First-principles data

## ordered Ga₀.₅Al₀.₅Sb (P3m1)
r2SCAN results
computed VBM–CBM gap: 0.54 eV

## NbW₃TiN₅ (P3m1)
PW91 results
computed VBM–CBM gap: 0.00 eV

## ZrNbMo₂N₄ (P2/m), (001) in-plane biaxial strain of -1.5%
PBEsol results
unit cell dimension a: 4.949 Å
unit cell dimension b: 2.855 Å
length of lattice vector c: 5.807 Å
D_calc: 8.746 g cm⁻³
avg. NN distance rNN: 2.169 Å
shortest N–neighbor distance in the first coordination shell: 2.137 Å

## rock-salt zirconium monoarsenide
PET-OMat-S (machine-learned potential) results
heat of formation: -1.09 eV per atom

## wurtzite cadmium telluride (P6₃mc)
r2SCAN results
reciprocal of the direction-averaged inverse hole effective mass: 0.246 mₑ
lab value: CdTe (zincblende, F-43m): hole mass 0.63 m_e (300 K)

## Mg₂AsBr (R3m)
PBE+D3(BJ) results
atomic volume: 28.0 Å3/atom

## ordered Hf₀.₂₅Zr₀.₅Ti₀.₂₅O₂ (I-42m), +1% axial strain in the [110] direction
r2SCAN results
unit cell dimension a: 5.030 Å
length of lattice vector c: 10.40 Å
D_calc: 6.773 g cm⁻³
avg. NN distance rNN: 1.980 Å
shortest Ti–neighbor distance in the first coordination shell: 1.847 Å
d_max from Ti to its first coordination shell: 1.870 Å

## TaWS8 (P422)
r2SCAN results
heat of formation: -0.46 eV per atom

## ErMn3Ni4O12 (Im-3)
PBE+U results
unit cell dimension a: 7.357 Å

## ordered Hf₀.₅Zr₀.₅PI, two-dimensional (2D) nanosheet
PBE results
remark: doubtful
conduction band minimum below the vacuum level: 4.70 eV

## WCo₂Al (Fm-3m), treated as non-magnetic
PBEsol results
atomic volume: 12.3 Å3/atom

## sodium hexafluoroindate (Na₃InF₆) (Fm-3m)
PBEsol results
remark: doubtful
reciprocal of the direction-averaged inverse hole effective mass: 3.408 mₑ

## L12 AuCu3 (Pm-3m)
PW91 results
heat of formation: -0.02 eV per atom
lab value: formation enthalpy -26.8 kJ/mol, or -0.0694 eV/atom (L12)

## ZrTiWC (P-6m2)
PBEsol results
D_calc: 9.549 g cm⁻³
avg. NN distance rNN: 2.346 Å
unit cell dimension a: 3.020 Å
length of lattice vector c: 14.75 Å
mean distance d_avg of the 12 nearest atoms from the W site: 2.994 Å

## NiSc (Pm-3m), in the NiTi lattice
rSCAN results
magnetic moment: 0.00 μB/atom

## ZrTiSi2 (Pmn21), -2% uniaxial strain along [001]
PBEsol results
atomic volume: 15.8 Å3/atom

## LiAgTa₂O₆ (R3)
SevenNet-l3i5 (machine-learned potential) results
bulk modulus B0: 106 GPa

## ordered W₀.₂₅Mo₀.₇₅Se₀.₅Te₁.₅ (Pm), (001) in-plane biaxial strain of -0.5%
rev-vdW-DF2 results
computed smallest direct gap: 0.822 eV

## SnGe2Si3N8 (Pm)
optB88-vdW results
remark: doubtful: it includes the strain energy of another functional's geometry
heat of formation: -0.59 eV per atom

## HfSnTe₄ (I-4), (001) in-plane biaxial strain of -2.4%
SCAN results
computed smallest direct gap: 0.684 eV

## matlockite-type BaFCl (P4/nmm)
WC results
computed smallest direct gap: 5.290 eV

## niobium(V) oxide (Nb₂O₅) (Pbam), (010) in-plane biaxial strain of +1.5%
PBE results
unit cell dimension a: 5.811 Å
unit cell dimension b: 12.02 Å
length of lattice vector c: 3.638 Å
D_calc: 3.474 g cm⁻³
avg. NN distance rNN: 1.857 Å
shortest Nb–neighbor distance in the first coordination shell: 1.800 Å
lab value: unstrained Nb2O5 (phase not stated): density 4.7 g/cm³

## Bi2RuFeO6 (R3)
PBE results
spin polarisation of the electronic states near the Fermi level: 32.77 %
largest local spin magnetic moment μ_spin: 3.598 μB

## Pb3Si (R3m)
LDA results
atomic volume: 32.3 Å3/atom